Computed values

crystal  case  functional  density of states within about 0.4 eV of the Fermi level [states/eV per atom]
211 MAX phase Ti2AlC  Pt_Ti, with 25% platinum  DFT (LDA)  0.533